Computed values

ZrNb3N4 (#221) was studied in HSE06, where its atomic volume equals 10.8 Å³ per atom.